compound, symmetry, method, effective mass of holes at 6° to the b-axis [m_e], hole effective mass at 7° from the normal to the ab plane [m_e], hole effective mass at 9° from the normal to the bc plane [m_e]
C11H6O4, P-1, r2SCAN+rVV10, 2.5, 6.6, 20